First-principles data

## F-43m beryllium sulfide (110) on a P-3m1 tin diselenide (0001) substrate
r2SCAN+rVV10 with HSE06 band edges results
valence band offset Ev(BeS) − Ev(SnSe₂): -0.58 eV
conduction band offset Ec(BeS) − Ec(SnSe₂): 2.23 eV

## Fm-3m magnesium sulfide (100) on an I4₁/a strontium molybdate (001) substrate
r2SCAN+rVV10 results
work of separation per unit area: 1.11 J m-2
shortest nearest-neighbour distance across the interface: 2.06 Å
dipole potential step across the interface: 0.53 eV

## R-3m arsenic(0001) on an I4₁/amd scandium vanadate (101) substrate
r2SCAN+rVV10 results
remark: this method failed a lab check: work of separation
work of separation per unit area: 0.41 J m-2

## B in place of Ge or Si at the interface of NiSi0.5Ge0.5(010) on Si0.5Ge0.5(001), 1.62×10¹⁴ per cm²
r²SCAN results
remark: an idealized interface; this method failed its lab check
substitutional impurity energy on the germanium site in the second atomic plane of NiSi₀.₅Ge₀.₅, referenced to the principal interface site: 0.24 eV
substitutional impurity energy on the silicon site in the second atomic plane of NiSi₀.₅Ge₀.₅, referenced to the principal interface site: 0.46 eV
energy for Ge-site substitution in the NiSi₀.₅Ge₀.₅ interior with respect to the main interfacial site: 0.90 eV

## 2D heterostructure molybdenum disulfide/bismuth oxyiodide
r2SCAN+rVV10 with HSE06 band edges results
remark: this method failed a lab check: barrier for holes
valence band offset Ev(BiOI) − Ev(MoS₂): -0.557 eV

## In₀.₉₃₇₅Al₀.₀₆₂₅As/gallium antimonide heterojunction, pseudomorphic on GaSb(001)
HSE06+SOC results
conduction band offset Ec(GaSb) − Ec(In₀.₉₃₇₅Al₀.₀₆₂₅As): 0.800 eV
valence band offset Ev(In₀.₉₃₇₅Al₀.₀₆₂₅As) − Ev(GaSb): -0.570 eV
theoretical Eg(In₀.₉₃₇₅Al₀.₀₆₂₅As): 0.359 eV
theoretical Eg(GaSb): 0.589 eV

## F-43m cadmium telluride (110) on a P-4m2 CdZnTe₂(112) [zincblende (110)] substrate, lattice match 2
HSE06 results
remark: not checked against measurements
valence band offset Ev(CdTe) − Ev(CdZnTe₂): -0.07 eV
conduction band offset Ec(CdTe) − Ec(CdZnTe₂): -0.31 eV

## crystalline Zr3TaC4 on amorphous Al2O3
r2SCAN with HSE06 band edges results
remark: a learned potential made the glass; doubtful
p-type Schottky barrier height: 4.285 eV

## P2₁ HZO(001) [ferroelectric hafnia (100)] on a Pnma dicalcium germanide (001) substrate
r2SCAN+rVV10 with HSE06 band edges results
valence band offset Ev(HfZrO₄) − Ev(Ca₂Ge): -4.88 eV
conduction band offset Ec(HfZrO₄) − Ec(Ca₂Ge): 0.15 eV

## monolayer WSi₂N₄ on a niobium diselenide electrode
r2SCAN+rVV10 with HSE06 band edges results
remark: this method failed a lab check: a barrier's change between two contacts, against spectra
n-type Schottky barrier height: 2.337 eV
p-type Schottky barrier height: 0.357 eV

## amorphous Si₀.₉Al₀.₁O₀.₄₃N₁.₀₁/gallium nitride stack
dielectric-dependent PBE0 results
remark: a learned potential made the glass
theoretical dielectric film band gap (Eg): 5.530 eV

## Sr(111) on ThO2(110) (fluorite structure)
r2SCAN+rVV10 results
interface distance d_int: 2.38 Å